Crystal	System	Theory	Remark	E$_{ads}$ of the molecule (negative = bound) [eV]
Ru(0001), with a quarter layer of O in hcp hollows (2×2)	MoOCl4 adsorbed, 1.01 nm² cell	rev-vdW-DF2//r2SCAN+rVV10	not checked against measurements	-2.95
amorphous Si$_{3}$N$_{4}$, surface groups: 4.3 NH$_{2}$/nm² + 4.3 NH/nm²	tetrakis(ethylmethylamido)hafnium adsorbed on a full inhibitor layer of acetic acid (bound by AcOH + NH2* → C2H3O2* + NH3; 4.3 per nm²), less one molecule per cell,, slab cell with a surface area of 1.16 nm²	rev-vdW-DF2//r2SCAN+rVV10	not checked against measurements; crowded by its periodic images; one patch of a glass that a learned potential made; the slab has a lower form	-1.03
2×1-reconstructed Si(100) with both atoms of each dimer terminated by one H apiece	tricarbonyl(trimethylenemethane)ruthenium adsorbed on a full inhibitor layer of butylphosphonic acid (bound by BuPO3H2 + H* → PC4H10O3* + H2; 5.1 per nm²), slab cell with a surface area of 1.18 nm²	r2SCAN+rVV10	not checked against measurements	-0.46
OH-terminated amorphous Al$_{2}$O$_{3}$ (7.2 OH nm⁻²)	tricarbonyl(trimethylenemethane)ruthenium adsorbed on a full inhibitor layer of acetic acid (bound by AcOH + OH* → C2H3O2* + H2O; 5.4 per nm²), slab cell with a surface area of 1.11 nm²	optB88-vdW//r2SCAN+rVV10	not checked against measurements; one patch of a glass that a learned potential made; the reference layer relaxed to a lower form; the slab has a lower form	-0.70
a-Ta$_{2}$O$_{5}$ (4.7 OH/nm²) after the reaction O-H* + Ru(EtCp)2 → O-Ru(EtCp)* + EtCpH	H2 adsorbed, slab cell with a surface area of 1.27 nm²	r2SCAN+rVV10	not checked against measurements; one patch of a glass that a learned potential made; the adsorbed molecule has a nearly broken bond; the slab has a lower form	-0.51
bare W(110)	dicarbonyl(cyclopentadienyl)(ethyl)ruthenium adsorbed, 1.13 nm² cell	RPBE//r2SCAN+rVV10	not checked against measurements	-1.34
OH-terminated amorphous SiO$_{2}$ (4.1 OH nm⁻²)	MoOCl4 adsorbed on a full inhibitor layer of bis(dimethylamino)dimethylsilane (bound by SiMe2(NMe2)2 + H* → SiC4H12N* + C2H7N; 2.1 per nm²), slab cell with a surface area of 1.45 nm²	optB88-vdW//r2SCAN+rVV10	not checked against measurements; one patch of a glass that a learned potential made; the adsorbed precursor is ionized, so this holds only at about one per cell; the slab has a lower form	-1.06
OH-terminated amorphous HfO$_{2}$ (6.7 OH nm⁻²)	tetrakis(tert-butoxo)hafnium adsorbed on a full inhibitor layer of ethanol (bound by EtOH + OH* → C2H5O* + H2O; 5.9 per nm²), slab cell with a surface area of 1.19 nm²	HSE06-D3(BJ)//r2SCAN+rVV10	not checked against measurements; crowded by its periodic images; one patch of a glass that a learned potential made	-1.10
clean Pt(111)	bis(tert-butylimido)bis(dimethylamido)molybdenum adsorbed, slab cell with a surface area of 1.07 nm²	r2SCAN+rVV10	its electronic state is in doubt	-3.85
clean Cu(111)	benzotriazole adsorbed, slab cell with a surface area of 0.88 nm²	rev-vdW-DF2//r2SCAN+rVV10	this method missed its lab check on desorption	-0.79
clean Mo(110)	HfCl4 adsorbed on a full inhibitor layer of pyridine (bound by pyridine → C5H4N* + ½ H2; 4.6 per nm²), less one molecule per cell,, slab cell with a surface area of 1.54 nm²	rev-vdW-DF2//r2SCAN+rVV10	not checked against measurements; the inhibitors move aside, over an unknown barrier	-1.19
AlN(0001) fully covered by NH$_{2}$ and NH$_{3}$ in a 3:1 ratio, one per top Al site	acetic acid adsorbed, slab cell with a surface area of 1.00 nm²	optB88-vdW//r2SCAN+rVV10	not checked against measurements; the polar slab has an unscreened field	-0.61
hydroxylated m-ZrO$_{2}$($\bar{1}$11) with 4.5 bridging OH/nm²	tricarbonyl(trimethylenemethane)ruthenium adsorbed on a full inhibitor layer of aniline (bound by aniline + OH* → C6H6N* + H2O; 2.3 per nm²), slab cell with a surface area of 1.33 nm²	rev-vdW-DF2//r2SCAN+rVV10	not checked against measurements	-0.71
fully OH-covered 4H-SiC(0001) with one OH on each top Si site	HfCl4 adsorbed, slab cell with a surface area of 0.98 nm²	HSE06-D3(BJ)//r2SCAN+rVV10	not checked against measurements; on the hexagonally stacked one of this polytype's two terraces	-1.27